Simulation summary

[PBEsol+D3(BJ)] beta-copper(I) aluminate (remark: doubtful: it includes the strain energy of another functional's geometry): formation energy from the elements = -1.84 eV/atom
[MS-B86bl] Co3RuAl4 [Im-3m]: electronic DOS in a window of about ±0.2 eV centered on the Fermi energy = 0.220 states/eV per atom
[r2SCAN meta-GGA] Pd2NiSn [P4/nmm]: bulk modulus K = 172 GPa
[MACE-MPA-0 (machine-learned potential)] Ba2MoAgO6 [C2/m] (remark: without LO-TO splitting): highest phonon wavenumber at q = 0 (without LO–TO splitting) = 697 cm⁻¹